Task: estimate the r2SCAN+rVV10 on rescaled r2SCAN geometries result for P migration by the interstitial mechanism in RhSi (Pnma) (at rest P takes a site of Si and pushes that atom out) (remark: not checked against measurements; the lowest interstitial has a host atom off its site, which may take a high barrier to reach; in the undisturbed crystal it would dissolve less, bind to vacancies more strongly and perhaps move faster; one hop wasn't confirmed by a DFT saddle, so a barrier may be higher; reaching this path from the most stable site may cost more).
Answer: E_m along [010] (no ZPE) 1.04 eV and activation energy for migration parallel to [010] including r2SCAN zero-point energy 1.03 eV